Crystal, Symmetry, Method, Volume [Å³/atom]
AgBi₂Pd₅, "I4/mmm, no. 139", r²SCAN, 18.1